ZnLaSbS (R-3m, No. 166), phosphorus-on-antimony substitution (PSb), on 1 of 8 sublattice sites by r2SCAN-L → theoretical gap between filled and empty levels 0.000 eV
Ca5Au2 (C2/c), (001) surface, 7.6 Å film by r2SCAN+D3(BJ)-ATM → surface energy 0.75 J/m²
Al2Ga3As3Sb2 (Cm, No. 8), (010) facet, 6.2 Å thick film by r²SCAN → ionization potential 5.19 eV
Nb5MoC3N3 (P3m1), neutral N vacancy (site 1 of 3), 48-atom cell by GGA-PBEsol → density of states within about 0.4 eV of the Fermi level 0.384 states/eV per atom
Cu-Co-Ni compound Cu2Co8Ni (C2/m, No. 12) by GGA-PBEsol → net magnetic moment 1.22 μB per atom
zeta-V4C3, (10-11) facet, 7.5 Å thick film by GGA-PBEsol → work function 4.77 eV
Nb-Pd compound Nb2Pd (I4/mcm, No. 140), (100) facet, 9.5 Å thick film by r²SCAN → mean distance to the nearest neighbour 2.582 Å, distance between the film's outermost nuclei 7.159 Å, shortest distance between two atoms 2.490 Å
VKS2O8 (C2/m, No. 12), neutral oxygen vacancy defect (Va_O) (site 1 of 3), supercell of 36 atoms by r²SCAN → theoretical widest gap near the Fermi level 0.735 eV, theoretical gap between filled and empty levels 0.615 eV
Ca-La-Pt compound CaLaPt4 (F-43m, No. 216) by HSE12 → density of states within about 0.4 eV of the Fermi level 0.485 states/eV per atom
barium nickel iridium arsenide (BaNiIrAs2) (F222, No. 22) by r²SCAN → volume 21.0 Å³ per atom
Ta-W-Ru compound TaWRu6 (P4/mmm, No. 123), neutral boron interstitial (B_i), relative to the pure elements, supercell of 32 atoms by r²SCAN → formation energy -1.26 eV
gallium phosphide (GaP) (P4_2/mnm, No. 136), (001) facet, 7.7 Å thick film by HSE12s → theoretical band gap 2.20 eV [lab value: bulk GaP (zincblende, F-43m): band gap = 2.25 eV (300 K)]
lutetium aluminum fluoride (LuAlF6) (Fm-3m, No. 225) by mTASK (remark: doubtful) → hole mass (harmonic mean over directions) 6.610 m_e
magnesium cadmium mercury selenide (MgCd2HgSe4) (Pmm2, No. 25), neutral cadmium on the mercury site (CdHg), supercell of 32 atoms by DD-r2SCANH → theoretical widest gap near the Fermi level 1.577 eV, theoretical gap between filled and empty levels 1.577 eV
indium gallium aluminum antimonide (In3GaAl2Sb6) (P2, No. 3), thallium-on-aluminum substitution (TlAl), on 1 of 4 sublattice sites by rVV10 (remark: doubtful: it includes the strain energy of another functional's geometry) → substitution energy 0.77 eV
Pb4SeTe3 (Pmmm, No. 47), sodium-on-lead substitution (NaPb) (site 3 of 3), on 1 of 16 sublattice sites by r²SCAN → lattice constant a 4.536 Å, lattice constant b 6.433 Å, lattice constant c 9.080 Å, mean distance from the doped site to its 6 nearest neighbours 3.204 Å, change in volume per atom -1.353 %